First-principles data

| Formula | Symmetry | System | Method | Remark | Result |
|---|---|---|---|---|---|
| CaF2 | Fm-3m | Zn on Ca's site | r2SCAN with HSE06 band edges | - | zero-phonon line for hole capture in charge state -2 7.61 eV; relaxation energy E_rel (hole capture, initial charge -2) 1.88 eV; average phonon energy for hole capture in charge state -2 34 meV; lower bound on the electron–phonon coupling strength (Huang–Rhys S) for hole capture at defect charge -2 56.1; classical barrier height E_b for nonradiative h⁺ capture at q = -2 4.37 eV; PL band width W(300 K) for hole capture by the -2 state 0.78 eV |
| amorphous InGaZnO_x (In/Ga/Zn molar ratio 3/1/2) | - | O atom (bonded to 2 In and 2 Zn at 1.97 to 2.21 Å), undefected host, quenched structure no. 4 | HSE06 on r2SCAN geometries | such values missed their lab check; a learned potential made the glass | C_Q(¹⁷O) -2.18 MHz |
| the gas-phase dissociative electron attachment e⁻ + C6H5I → C6H4I (SMILES Ic1[c]cccc1) + H⁻ | - | parent molecule: iodobenzene | PBE0-D3(BJ)//ωB97X-D3(BJ) | not checked against measurements | thermodynamic threshold (T = 0 K) 4.09 eV |
| AlN (aluminum nitride) | - | Zr_i migration, path: the lowest for long-range travel within one plane, charge +2 | DFT-r2SCAN | not checked against measurements | ΔP_min, lowest principal value of the transition-state elastic dipole tensor less the orientational average of the ground-state one (P > 0 for expansion) -8.1 eV; intermediate principal value of the saddle-point elastic dipole tensor relative to the orientation-averaged ground state (positive = expansive) -4.2 eV; maximum eigenvalue of the elastic dipole difference P_saddle − ⟨P_gs⟩, with ⟨ ⟩ the average over orientations (positive = expansive) 2.1 eV |
| ZrF4 (β polymorph), (100) surface | - | ligand transfer F* + GeCl4 → Cl* + GeFCl3, which hands Cl to a top Zr atom (originally bonded to 6 F), in-plane supercell area: 1.54 nm2 | r2SCAN+rVV10 | - | product-state length of the new Cl-Zr bond 2.32 Å |
| amorphous Si3N4 with 4.3 NH2 and 4.3 NH per nm², carrying the product of Ru(tmm)(CO)3 → Ru(tmm)(CO)2* + CO | - | reaction Ru(tmm)(CO)2* + H2 → Ru(tmm)(CO)2(H2) (which leaves the surface), 1.16 nm² periodic slab model | r2SCAN+rVV10 | not checked against measurements; a higher saddle may lie on the way; its edge-sharing tetrahedra may be unusually reactive; one patch of a glass that a learned potential made; the slab has a lower form | reaction barrier from the adsorbed state 0.99 eV; E_TS relative to the separated reactants 0.90 eV |
| H-covered InP(001)-2×2 | - | reaction In(CH3)3(g) + H* → In(CH3)2* + CH4(g) (exchange with a surface group; the molecule's C atom bonds to the surface group's H atom, and the rest of the molecule stays on the surface) at a surface P atom, one H per dimer, 1.39 nm² cell | RPBE//r2SCAN+rVV10 | not checked against measurements | energy barrier measured from the adsorbed state 0.96 eV; E_TS relative to separated reactants 0.97 eV; reverse reaction barrier relative to the adsorbed product state 1.54 eV |
| bare (100) face of TiN | - | reaction [C2H6N]* + Ru(C6H6)(chd) → [C2H6N]Ru(C6H6)* + chd (Ru(C6H6)(chd) = (benzene)(1,3-cyclohexadiene)ruthenium) at a full inhibitor layer of bis(dimethylamino)dimethylsilane (bound by SiMe2(NMe2)2 → SiC4H12N* + C2H6N*; 1.1 per nm²), less one molecule per cell,, 1.78 nm² supercell, gas pressure 10 Pa | transition-state theory on optB88-vdW//r2SCAN+rVV10 | not checked against measurements; from a constrained structure, not a true saddle; its electronic state is in doubt; with estimated vibrations | lg(k/s⁻¹) for the reaction starting from the adsorbed state, 250 °C -23.0 |
| gas-phase ion-pair formation e⁻ + YEtCl2 → YCl2⁻ + C2H5⁺ + e⁻ | - | - | PBE0-D3(BJ)//ωB97X-D3(BJ) | not checked against measurements | thermodynamic threshold (T = 0 K) 9.51 eV |
| dissociation of adsorbed SiBr2I2 into SiBr2I* and I* on Si-terminated C54 TiSi2(111) | - | - | r2SCAN+rVV10//rev-vdW-DF2 | not checked against measurements | reaction energy E_rxn, non-interacting separate adsorbates -1.18 eV |
| Ir1 Si1 Ta1 | Pnma | geometry optimized at the r²SCAN level, axis convention b < a < c | DFT-r2SCAN | - | specific Sharvin conductance, (001) plane 0.135 ×10¹⁵ S/m²; specific Sharvin conductance, (100) plane 0.153 ×10¹⁵ S/m²; specific Sharvin conductance, (010) plane 0.190 ×10¹⁵ S/m²; specific Sharvin conductance, (110) plane 0.178 ×10¹⁵ S/m²; specific Sharvin conductance, (101) plane 0.147 ×10¹⁵ S/m²; specific Sharvin conductance, (011) plane 0.181 ×10¹⁵ S/m² |
| free-standing (110) slab of monoclinic (P21/c) HfO2 with 8 cation layers | - | after adsorption of 4 H2O per 38 Å² on each of the two surfaces | r2SCAN+rVV10 | not checked against measurements | mean cation q_Bader (cation layer 1 from the surface, two-face average) 2.67 e; mean cation q_Bader (cation layer 2 from the surface, two-face average) 2.66 e; mean cation q_Bader (cation layer 3 from the surface, two-face average) 2.66 e; mean cation q_Bader (cation layer 4 from the surface, two-face average) 2.66 e |
| gas-phase protolysis Ni(tmeda)Cl2 + CH3OH → Ni(tmeda)(CH3O)Cl + HCl | - | tmeda: tetramethylethylenediamine | PW6B95-D3(BJ)//ωB97X-D3(BJ) | the same calculation in ωB97M-V missed its lab check on transition metals' reaction enthalpies | ΔH of reaction at 298 K 103.4 kJ mol⁻¹ |
| InGaZnO4 | P2/m | Li on Zn's site next to N on O's site, Ga and Zn ordered in rows, charge +3, spin 1/2, on the O site with 2 Ga and 2 Zn at a mean 1.99 Å, about C1 symmetry, nucleus: In with 6 O at 2.08 to 2.24 Å, 3.05 Å from the atom with the most spin | r2SCAN on HSE06 geometries | - | ¹¹⁵In nuclear quadrupole coupling constant 148 MHz; net spin within the atom's Voronoi cell 0.004 electrons |
| gas-phase dissociative electron attachment e⁻ + Hf(NEtMe)2 → Hf(NEtMe) + NEtMe⁻ | - | - | PBE0-D3(BJ)//ωB97X-D3(BJ) | not checked against measurements | thermodynamic threshold (T = 0 K) 3.19 eV |
| amorphous InGaZnO_x (In/Ga/Zn molar ratio 1/4/1) | - | Zn atom (neighbours O at 1.82, 1.97 and 1.99 Å; nearest metal Zn at 2.78 Å; 2.02 Å from the defect) at an O vacancy (charge +1; the missing O was bonded to 1 Ga and 2 Zn; nearest metals Ga at 1.8 Å, Zn at 2.0 Å, Zn at 2.3 Å, Ga at 3.2 Å and Ga at 3.5 Å) | DFT-r2SCAN | not checked against measurements; a learned potential made the glass; the isotropic part lacks core polarization; this form is never the stable one in HSE06 | isotropic part of the ⁶⁷Zn hyperfine interaction 56.8 MHz; ⁶⁷Zn hyperfine principal value (smallest in magnitude) 50.9 MHz; intermediate-magnitude ⁶⁷Zn A-tensor principal component 55.9 MHz; largest-magnitude principal component of the zinc-67 hyperfine interaction 63.6 MHz |
| amorphous InGaZnO_x (In/Ga/Zn molar ratio 4/2/3) | - | O atom (neighbours Zn at 2.04 Å (which has 3 O), Zn at 2.08 Å (4 O), In at 2.19 Å (6 O), In at 2.22 Å (6 O); 2.57 Å from the defect) at an O vacancy holding one H (charge -1; as H on metal; the missing O was bonded to 2 In and 2 Zn; nearest metals Zn at 1.8 Å, Zn at 1.9 Å, In at 2.1 Å, In at 2.5 Å and Zn at 3.6 Å) | DFT-r2SCAN | not checked against measurements; a learned potential made the glass; it may ionize in a larger cell; metals trap two of the electrons, and in HSE06 such forms are almost never as stable as charge +1; without the cell's charged background, about 0.2 eV higher per unit of positive charge; with the core hole its sign may differ | initial-state ΔBE(O 1s) vs. the O mean in the defect-free film -0.14 eV; O 1s BE shift (initial state only, same atom, defective minus pristine) 0.43 eV |
| Al(CH3)2Br(a) → Al(CH3)2(a) + Br(a) on Al3Sc(111)-Al/Sc | - | - | rev-vdW-DF2 | this method missed its lab check; the saddle is mainly another motion than the bond's breaking | E_a from the adsorbed reactant 0.20 eV; transition-state energy referenced to the vapour-phase reactant -1.27 eV |
| Hf in place of Zr at the 180° domain wall on (100) in polar orthorhombic (Pca21) Hf0.5Zr0.5O2 | - | with the tetragonal pattern kept and the polar layers in register, cations ordered in planes that alternate along c, charge 0, defect at (0.5, 0, 0.5) of the non-polar parent's cell, one defect per 51 Å² of wall | r2SCAN+rVV10 | - | shortest bond length of Hf at its most favourable position at the domain wall 2.04 Å; Hf Bader charge at the energetically favoured wall site 2.73 e; shortest hafnium bond in the energetically preferred domain 2.03 Å; Bader charge of Hf in its preferred domain 2.73 e |
| O + Si system (two neutral atoms in free space) | - | lowest unrestricted SCF solution located | scalar-relativistic r2SCAN | - | 2M_S at R = 0.1 Å 4; 2M_S at R = 0.125 Å 2; 2M_S at R = 0.15 Å 2; 2M_S at R = 0.2 Å 2; 2M_S at R = 0.25 Å 2; 2M_S at R = 0.3 Å 2 |
| substitutional Mg impurity at a lattice site 2.1 Å beneath the (110) surface of Mo | - | - | r2SCAN+rVV10 on rescaled rev-vdW-DF2 geometries | the same calculation in rev-vdW-DF2 missed its lab check on pure metals | Mg_Mo defect formation energy with chemical potentials from solid Mg and solid Mo 0.96 eV; E_seg (vs. equivalent site 4.4 Å deep, negative when this site is preferred) 0.15 eV |
| gaseous SiMe3(OiPr) | - | - | PBE0-D3(BJ) | - | minimum Si-C distance from the central atom to a ligand 1.861 Å; largest Si-C separation between central Si and a ligand C 1.871 Å; r(Si-O) between the central atom and the ligand 1.653 Å; IAO partial charge of the central Si atom 1.39 e; net Bader charge on the Si center 2.97 e |
| chlorine-passivated Si(100)-2×1 surface with a single Cl on every dimer atom | - | surface Cl atom (bonded to Si; 1.1 Å below the adsorbate-free surface's top heavy atom) beside intact adsorbed imidazole, 0.85 nm⁻² coverage | HSE06 ΔSCF on r2SCAN+rVV10 geometries | a bond of the surface opens | E_B(Cl 2p3/2) (adsorbate-free surface E_vac = 0, calibrated to one experimental line) 202.73 eV |
| gas-phase dissociative ionization e⁻ + SnCl3(acac) → SnCl3 + acac⁺ (rearranged) + 2 e⁻ | - | acac: acetylacetonato | ωB97M-V//ωB97X-D3(BJ) | not checked against measurements | thermodynamic threshold (T = 0 K) 11.37 eV |